| Formula | Case | Functional | Remark | Gibbs energy of the product complex relative to the separated reactants (25 °C) [kJ/mol] |
|---|---|---|---|---|
| aqueous cleavage of the Si-B bond of Si(OH)3-BH3⁻ (a cluster model of boron-doped silicon) by F⁻ | 3 additional explicit water molecules, 1 M etchant, dissociative pathway | DLPNO-CCSD(T)/CBS//B3LYP-D4 plus ωB97M-V/SMD solvation | this method missed its lab check; continuum solvation is poor at so high a charge | -71.6 |